DFT results

Calculations on AgTaSb₂Te₆ (space group No. 1) with r2SCAN+rVV10 yield a formation energy of -0.16 eV per atom.
With DFT-r2SCAN, we obtain for intermetallic ZrVZn (space group No. 160) a formation energy of -0.17 eV per atom.